DFT results

crystal & symmetry & theory & remark & result \\
\hline
InGa5Se5S & Cm & HSE06+D3(BJ) & doubtful & electron effective mass m* 0.34 m_e \\
RbCdInBr6 & P312 & r2SCAN+D3(BJ)-ATM & - & formation enthalpy -1.43 eV atom⁻¹ \\